DFT results

Q: What does r²SCAN+rVV10 shifted to the HSE06 gap give for GdOBr [P4/nmm]?
A: The refractive index at long wavelengths is 2.00, the electronic permittivity is 3.99, the refractive index at 589 nm is 2.03, the birefringence at long wavelengths is 0.080, the birefringence at 589 nm is 0.084 and the Abbe number is 41.

Q: What does r²SCAN+rVV10 shifted to the HSE06 gap give for K₃TlNp₂S₆ [C2/m, No. 12]?
A: The refractive index at long wavelengths is 2.36, the electronic permittivity is 5.58, the refractive index at 589 nm is 2.55, the birefringence at long wavelengths is 0.348, the birefringence at 589 nm is 0.462 and the onset of direct absorption at 1 per μm is 1.72 eV.

Q: What does r²SCAN shifted to the HSE06 gap give for Ho(CO₃)(OH) [P2₁2₁2₁, No. 19]?
A: The refractive index at long wavelengths is 1.73, the electronic permittivity is 3.00, the refractive index at 589 nm is 1.75, the birefringence at long wavelengths is 0.061, the birefringence at 589 nm is 0.064 and the Abbe number is 66.

Q: What does r²SCAN shifted to the HSE06 gap give for Mg₂InVN₄ [Pmn2₁, No. 31]?
A: The refractive index at long wavelengths is 2.39, the electronic permittivity is 5.69, the refractive index at 589 nm is 2.51, the birefringence at long wavelengths is 0.104, the birefringence at 589 nm is 0.134 and the Abbe number is 15.